Simulation summary

Q: What does r2SCAN give for an O atom (bonded to 3 In; 2.90 Å from the defect) at interstitial H (charge -1; as H on metal; nearest metals In at 1.9 Å, In at 2.3 Å, Ga at 3.2 Å, In at 3.2 Å and In at 3.3 Å) in underdense amorphous InGaZnO4 of density 5.53 g/cm³ (remark: not checked against measurements; a learned potential made the glass; usually not the lowest form at this charge; without the cell's charged background, about 0.2 eV higher per unit of positive charge; with the core hole its sign may differ)?
A: The initial-state O 1s binding-energy shift (relative to its element's mean in the defect-free film) is -0.49 eV and the initial-state O 1s binding-energy shift (relative to the same atom without the defect) is -0.23 eV.